{"compound": "ordered Mg₀.₅Hg₀.₅SnAs₁.₅P₀.₅", "space_group": "P1, no. 1", "method": "r2SCAN meta-GGA", "lattice constant a [Å]": 6.044, "lattice constant b [Å]": 6.087, "lattice constant c [Å]": 7.309, "density [g/cm³]": 5.462, "mean distance to the nearest neighbour [Å]": 2.570}
{"compound": "A15 Mo₃Si", "experiment": "a = 4.893 Å (Cr3Si type), density = 8.97 g/cm³ (cubic, theoretical density)", "method": "DFT (PBEsol)", "lattice constant a [Å]": 4.862, "density [g/cm³]": 9.131, "mean distance to the nearest neighbour [Å]": 2.503}